Computed values

According to r²SCAN, the hexagonal NSn₃Zr₅(101̄2) surface (P6₃/mcm) has a work function φ of 3.98 eV.